Calculated properties

Task: estimate the PBE result for a (11-20) slab of rhombohedral SnSi4C3Ge2 (R3m) (7.0 Å slab).
Answer: surface energy 0.78 J/m²

Task: estimate the PBEsol result for a (001) slab of rutile hafnium oxide (8.0 Å slab).
Answer: surface energy 2.19 J/m²

Q: What does PBEsol give for the (110) surface of CoNi2Si6 (Immm) (6.2 Å film)?
A: The density of states within about 0.2 eV of the Fermi level is 0.170 states/eV per atom.

Task: estimate the PBE result for a (11-20) slab of rhombohedral cesium oxide (Cs2O) (R-3m) (6.4 Å slab).
Answer: electron affinity 1.64 eV
In the lab, Cs2O (R-3m) shows an electron affinity of 0.6 eV (n-type).